ScHfPd2 [Fm-3m], neutral Pd monovacancy, Pd-rich conditions by r2SCAN → defect formation enthalpy ΔHf 2.29 eV